Simulation summary

Within r2SCAN, silver impurity at the (112̄2)[11̄00] symmetric tilt boundary in hexagonal close-packed ruthenium (solute swapped for a Ru atom 1.2 Å from the plane of the boundary, one per 0.95 nm² of boundary area) (remark: this method missed its lab check) is found to have a segregation energy ΔE_seg from a bulk Ru substitutional site (negative if bound) of -0.25 eV.